DFT (r2SCAN) gives an O atom (bonded to 3 Ga; 2.50 Å from the defect) at an O vacancy holding one H (charge -1; as H on metal; the missing O was bonded to 1 Ga and 2 Zn; nearest metals Ga at 1.7 Å, Zn at 1.9 Å, Zn at 2.1 Å, Ga at 3.2 Å and Ga at 3.6 Å) in amorphous-phase InGaZnO4 (remark: such values missed their lab check; a learned potential made the glass; it may ionize in a larger cell; metals trap two of the electrons, and in HSE06 such forms are almost never as stable as charge +1) a ¹⁷O quadrupole coupling constant (C_Q) of 4.28 MHz and a ηQ of 0.65.